According to r2SCAN+rVV10, the reaction Ta-N + H2S → Ta-SH + H-N of one molecule with one Ta-N bond in amorphous phase of Ta3N5 (one bond selected for low E_TS, r = 2.06 Å, CN(attacked Ta) = 6 N, CN(leaving N) = 3 Ta, θ(Ta–N–Ta) = 100° and 144° relative to the bond) (remark: this method missed its lab check on reaction energies; a learned potential made the glass; other bonds change too; the search is unsure in glasses with a metal; the molecule falls apart with no barrier; includes a lasting rearrangement of the glass; the search may have missed a lower form) has an energy of reaction from the separated gas molecule and glass, negative when energetically favored of 0.55 eV. According to optB88-vdW//rev-vdW-DF2, the breakup of surface-bound TaNI3 into surface-bound TaI3 and N fragments on (10-11)-oriented, N-terminated epsilon-phase TaN (remark: the same calculation in rev-vdW-DF2 missed its lab check) has an E_a from the adsorbed reactant of 2.65 eV. According to PBEsol on r2SCAN geometries, interstitial Os in TiN (space group Fm-3m) (remark: not checked against measurements) has a dissolution energy of Os, referenced to bulk Os of 11.05 eV. At the r2SCAN level, Sc on Hf's site next to a vacancy of O in monoclinic HfO2 (space group P21/c) (on the O site with 4 Hf neighbours at a mean 2.20 Å, net spin 0 μB at charge -1 and 1 μB at charge -2) (remark: the pair isn't bound at some charges; one charge would lose its carrier to a band; such values missed their lab check) shows a ΔE_rel at q = -1, initial geometry q = -2 of 0.68 eV, a HR factor, q = -1, starting at the q = -2 geometry of 17, a ħΩ (charge -1, -1/-2 configuration coordinate) of 29 meV and a ħΩ (charge -2, -1/-2 configuration coordinate) of 26 meV.